Calculated properties

melt-quenched amorphous InGaZnO$_{4}$ (quench rate 270 K/ps), O atom (bonded to 1 In and 3 Zn; 3.28 Å from the defect) at an O vacancy holding one H (charge +1; as H on metal; the missing O was bonded to 1 In, 1 Ga and 2 Zn; nearest metals Zn at 1.6 Å, In at 2.2 Å, Zn at 2.6 Å, Ga at 3.1 Å and In at 3.4 Å); LAK on r2SCAN geometries (remark: such values missed their lab check; a learned potential made the glass; includes a lasting rearrangement of the glass); nuclear quadrupole coupling constant C_Q of ¹⁷O: 2.00 MHz